Simulation summary

Calculations on the interface between Sc<sub>3</sub>Si<sub>5</sub> and diamond(110) with DFT-r2SCAN yield an interfacial energy of 3.41 J m⁻².